According to HSE06 hybrid DFT, an O vacancy with 2 H atoms added near the interface between orthorhombic Hf0.5Zr0.5O2(100) and amorphous SiO2 (z = 5.7 Å into amorphous SiO2, with z = 0 at interface 1) (remark: one site in one model; includes a wider rearrangement of the stack; not checked against measurements) has a binding energy (positive if bound) relative to 2 separate atoms of interstitial H 2.8 Å into the amorphous SiO2 (Fermi level at mid-gap of orthorhombic Hf0.5Zr0.5O2) of 1.52 eV.